Simulation summary

## Ag1 Bi1 In2 (space group Cmmm, no. 65), on the lattice of AgIn2Sn
DFT (LDA) results
mean distance to the closest neighbouring atom: 2.896 Å
average Bi-site bond length (10 nearest neighbors): 3.213 Å

## Si6 Ta2 V1 (space group C222, no. 21)
PET-OMAD-S (machine-learned potential) results
modulus of rigidity (Hill average): 127.8 GPa
Hill Young's modulus EH: 309.0 GPa

## Ta3 W2 (space group Fmmm, no. 69), -3% uniaxial strain along [100], other dimensions held
DFT-r2SCAN results
theoretical energy gap: 0.00 eV

## Se (space group P3121, no. 152), -3% biaxial strain in the (0001) plane
r²SCAN+rVV10 results
lowest optical phonon frequency at Γ (imaginary shown as negative): 117.1 cm-1

## Ca1 Co1 Ni1 P2 (space group I-4m2, no. 119)
AM05 results
V/N: 13.7 Å^3/atom

## 19H-SiC (space group P3m1), +2.25% biaxial strain in the (11-20) plane, other dimensions held
GFN1-xTB (tight binding) results
hole effective mass (harmonic mean over directions): 1.137 m_0
expt.: unstrained SiC (6H, P63mc): hole mass 1 m_e (single overall value)

## Sb2SSeTe (space group R3m), +0.75% biaxial strain in the (0001) plane
PBE+D3(BJ) results
V/N: 27.0 Å^3/atom

## Ag1 Au1 Ni1 Pb1 (space group R-3m, no. 166), at 5 GPa
EAM (force field) results
V/N: 17.8 Å^3/atom

## Al2 O6 Pb1 Zr1 (space group I-42m, no. 121)
DFT-PBEsol results
theoretical direct band gap: 2.873 eV

## Pb1 Te2 Zn1 (space group P-4m2, no. 115)
DFT (LDA) results
V/N: 34.8 Å^3/atom

## B2 Ir3 Pt3 Ti2 (space group P4mm, no. 99)
r²SCAN+SOC results
theoretical energy gap: 0.00 eV

## La1 Zn2 (space group P6/mmm, no. 191), at 1 GPa
DFT-PBEsol results
lattice constant a: 4.592 Å
cell length c: 3.466 Å
density: 7.074 g/cm³
mean distance to the closest neighbouring atom: 2.823 Å
shortest Zn nearest-neighbour distance: 2.651 Å
longest Zn–neighbour distance in the first coordination sphere: 2.651 Å